First-principles data

Calculations on TaPd2Au2 (C2/m) with r2SCAN meta-GGA yield a permittivity at 633 nm (ε1) of 7.3 and a permittivity at 633 nm (ε2) of 27.
With r2SCAN+rVV10, we obtain for In2Sn2Bi3 (Cmmm) a permittivity at 633 nm (ε1) of -32 and a permittivity at 633 nm (ε2) of 17.
Calculations on Zr7Zn (P4/mmm) with r2SCAN meta-GGA yield a permittivity at 633 nm (ε1) of -9.2 and a permittivity at 633 nm (ε2) of 23.
With r2SCAN meta-GGA, we obtain for Ba5Ga2Al3Pb (P-6m2) a permittivity at 633 nm (ε1) of 2.3 and a permittivity at 633 nm (ε2) of 20.